Computed values

CdAlF6 (R-3) was studied in hybrid DFT (HSE06) (remark: doubtful: it includes the strain energy of another functional's geometry), where its E_form equals -2.5 eV atom⁻¹.
PbCdSn2Se4 (C2/m, monoclinic) (under biaxial strain of +1.5% in the (010) plane) was studied in DFT (r2SCAN) (remark: without LO-TO splitting), where its highest-frequency Γ mode without LO–TO splitting equals 151 cm^-1.
MgYIn2O (P4/mmm, tetragonal) was studied in hybrid DFT (HSE06) (remark: doubtful: the cell and its end members may not have kept one structure), where its mixing energy relative to MgY3O and MgIn3O in the Pm-3m structure equals -305.3 meV/atom.
MgHf2Au3 (P4/mmm, tetragonal) (pressure: 2.5 GPa) was studied in PET-OMat-S (machine-learned potential) (remark: without LO-TO splitting), where its highest-frequency Γ mode without LO–TO splitting equals 238 cm^-1.